DFT results

r2SCAN+D3(BJ)-ATM predicts that In5GaAs3PSb2 in P1 (under biaxial strain of +2.4% in the (010) plane) has an energy relative to the unstrained cell of 7.513 meV/atom and a mean in-plane stress, positive in tension of 1.709 GPa.